Calculated properties

[r2SCAN meta-GGA] AgMnO2 (C2/m), -1% biaxial strain in the (100) plane (remark: not the ground state): largest O–ligand distance in the first coordination shell = 2.269 angstrom, lattice strain Δd/d_0 of the (100) planes = 1.179 %
[HSE06 hybrid DFT] AuBiOTe (#67): largest O–ligand distance in the first coordination shell = 2.365 angstrom
[r2SCAN meta-GGA] α-zinc pyrovanadate (#15), under biaxial strain of +2% in the (001) plane: largest O–ligand distance in the first coordination shell = 1.776 angstrom, lattice strain Δd/d_0 of the (001) planes = -1.677 %
[r2SCAN meta-GGA] O4SbSc (#65): largest O–ligand distance in the first coordination shell = 2.157 angstrom
[HSE06 hybrid DFT] Ga4O7Sr (#15), -0.8% [001] uniaxial strain: largest O–ligand distance in the first coordination shell = 1.885 angstrom, average lateral strain = 0.221 %
[HSE06 hybrid DFT] AlO4W (#12), under biaxial strain of -2% in the (001) plane: largest O–ligand distance in the first coordination shell = 2.002 angstrom, lattice strain Δd/d_0 of the (001) planes = 1.932 %
[r2SCAN meta-GGA] silica (SiO2) (#14), under biaxial strain of -0.75% in the (100) plane: largest O–ligand distance in the first coordination shell = 1.614 angstrom, lattice strain Δd/d_0 of the (100) planes = -1.718 %
[r2SCAN meta-GGA] beta-lutetium pyrosilicate, at 4 GPa: largest O–ligand distance in the first coordination shell = 1.625 angstrom, relative change in volume ΔV/V_0 = -2.445 %
[r2SCAN meta-GGA] lead titanate (PbTiO3) (#11), under biaxial strain of -3% in the (100) plane: largest O–ligand distance in the first coordination shell = 2.010 angstrom, lattice strain Δd/d_0 of the (100) planes = 2.551 %
[r2SCAN meta-GGA] Bi2O7Si2 (#12), at 6 GPa: largest O–ligand distance in the first coordination shell = 1.648 angstrom, relative change in volume ΔV/V_0 = -6.924 %
[r2SCAN meta-GGA] post-perovskite magnesium metagermanate, +0.75% [010] uniaxial strain: largest O–ligand distance in the first coordination shell = 2.035 angstrom, average lateral strain = -0.110 %
[DFT (PBEsol)] ferroelectric sodium nitrite, at 10 GPa: largest O–ligand distance in the first coordination shell = 1.261 angstrom, relative change in volume ΔV/V_0 = -20.24 %